CsInSnBr4 [I4mm] / r²SCAN+rVV10 / average Bader charge of Cs: 0.86 e / average Bader charge of In: 0.76 e / average Bader charge of Sn: 1.17 e / average Bader charge of Br: -0.70 e
NiRh3Ir [P-1] / r²SCAN / average Bader charge of Ni: 0.24 e / average Bader charge of Rh: -0.02 e / average Bader charge of Ir: -0.19 e
SrCaCuGe3 [Fmmm] / r²SCAN / average Bader charge of Sr: 1.38 e / average Bader charge of Ca: 1.42 e / average Bader charge of Cu: -0.38 e / average Bader charge of Ge: -0.81 e
Ba5Au2Ga [I4/mcm] / r²SCAN / average Bader charge of Ba: 0.98 e / average Bader charge of Au: -1.43 e / average Bader charge of Ga: -2.00 e
Sr2AgGa7 [P-4m2] / r²SCAN / average Bader charge of Sr: 1.38 e / average Bader charge of Ag: -0.53 e / average Bader charge of Ga: -0.32 e
Sr5Pt2Sn [I4/mcm] / r²SCAN / average Bader charge of Sr: 1.24 e / average Bader charge of Pt: -1.88 e / average Bader charge of Sn: -2.46 e
Sc3MnSi3 [C2/m] / r²SCAN / average Bader charge of Sc: 1.49 e / average Bader charge of Mn: -0.09 e / average Bader charge of Si: -1.46 e
Na3MoCl6 [P-31c] / r²SCAN+U+rVV10 / average Bader charge of Na: 0.88 e / average Bader charge of Mo: 1.75 e / average Bader charge of Cl: -0.73 e
ZrPdPtAl [F-43m] / r²SCAN / average Bader charge of Zr: 1.80 e / average Bader charge of Pd: -1.14 e / average Bader charge of Pt: -2.12 e / average Bader charge of Al: 1.46 e
KNaHfTe3 [C2/m] / r²SCAN+rVV10 / average Bader charge of K: 0.78 e / average Bader charge of Na: 0.85 e / average Bader charge of Hf: 1.91 e / average Bader charge of Te: -1.18 e
Nb4CTe5 [C2/m] / r²SCAN / average Bader charge of Nb: 1.29 e / average Bader charge of C: -1.92 e / average Bader charge of Te: -0.65 e
YAuZnGa2 [I-4m2] / r²SCAN / average Bader charge of Y: 1.71 e / average Bader charge of Au: -1.15 e / average Bader charge of Zn: 0.03 e / average Bader charge of Ga: -0.30 e
Na3LaNd2S6 [C2/m] / r²SCAN+rVV10 / average Bader charge of Na: 0.87 e / average Bader charge of La: 1.90 e / average Bader charge of Nd: 1.95 e / average Bader charge of S: -1.40 e
SrZn3Sb3 [P6_3/m] / r²SCAN+rVV10 / average Bader charge of Sr: 1.44 e / average Bader charge of Zn: 0.21 e / average Bader charge of Sb: -0.69 e
C20H22CuN4O8 [P-1] / r²SCAN+rVV10 / average Bader charge of N: -1.32 e / average Bader charge of H: 0.32 e / average Bader charge of Cu: 1.26 e / average Bader charge of C: 0.36 e / average Bader charge of O: -1.27 e
SrHgNiF6 [P-31c] / r²SCAN+U / average Bader charge of Sr: 1.75 e / average Bader charge of Hg: 1.32 e / average Bader charge of Ni: 1.49 e / average Bader charge of F: -0.76 e
Sr2Mn(OH)6 [P2_1/c] / r²SCAN+U / average Bader charge of Sr: 1.66 e / average Bader charge of Mn: 1.52 e / average Bader charge of O: -1.36 e / average Bader charge of H: 0.55 e
SrCo2Ge2 [I4/mmm] / r²SCAN / average Bader charge of Sr: 1.38 e / average Bader charge of Co: -0.12 e / average Bader charge of Ge: -0.58 e
ordered K2.5Na0.5CeS3O12 [C2/m] / r²SCAN+U / average Bader charge of K: 0.90 e / average Bader charge of Na: 0.91 e / average Bader charge of Ce: 2.31 e / average Bader charge of S: 4.07 e / average Bader charge of O: -1.44 e
KNd(CO3)2 [Pmn2_1] / r²SCAN / average Bader charge of K: 0.89 e / average Bader charge of Nd: 2.34 e / average Bader charge of C: 2.35 e / average Bader charge of O: -1.32 e
CsBaScBr6 [P-31c] / r²SCAN+rVV10 / average Bader charge of Cs: 0.87 e / average Bader charge of Ba: 1.58 e / average Bader charge of Sc: 1.94 e / average Bader charge of Br: -0.73 e
NiPd4Zn3 [P4/mmm] / r²SCAN / average Bader charge of Ni: 0.20 e / average Bader charge of Pd: -0.42 e / average Bader charge of Zn: 0.49 e
Ni4AgIn [F-43m] / r²SCAN / average Bader charge of Ni: -0.16 e / average Bader charge of Ag: -0.04 e / average Bader charge of In: 0.70 e
Rb2LiNbS4 [Fddd] / r²SCAN+rVV10 / average Bader charge of Rb: 0.85 e / average Bader charge of Li: 0.87 e / average Bader charge of Nb: 1.89 e / average Bader charge of S: -1.11 e
Bi2InO4Cl [P4/mmm] / r²SCAN / average Bader charge of Bi: 1.88 e / average Bader charge of In: 2.02 e / average Bader charge of O: -1.25 e / average Bader charge of Cl: -0.78 e
TiAuGa [Immm] / r²SCAN / average Bader charge of Ti: 1.33 e / average Bader charge of Au: -1.29 e / average Bader charge of Ga: -0.04 e
In5P3S3 [Pmm2] / r²SCAN+rVV10 / average Bader charge of In: 1.11 e / average Bader charge of P: -0.96 e / average Bader charge of S: -0.89 e
PdIrBr6 [C2/m] / r²SCAN+rVV10 / average Bader charge of Pd: 0.51 e / average Bader charge of Ir: 0.77 e / average Bader charge of Br: -0.21 e
Hg3BeSe4 [I-42m] / r²SCAN+rVV10 / average Bader charge of Hg: 0.44 e / average Bader charge of Be: 1.63 e / average Bader charge of Se: -0.74 e
Sn3TeSe3 [P2_1/m] / r²SCAN+rVV10 / average Bader charge of Sn: 0.96 e / average Bader charge of Te: -0.61 e / average Bader charge of Se: -0.76 e
CaCuAuSi2 [I-4m2] / r²SCAN / average Bader charge of Ca: 1.41 e / average Bader charge of Cu: -0.09 e / average Bader charge of Au: -1.15 e / average Bader charge of Si: -0.09 e
GeH4 [P2_12_12_1] / r²SCAN+rVV10 / average Bader charge of Ge: 1.31 e / average Bader charge of H: -0.33 e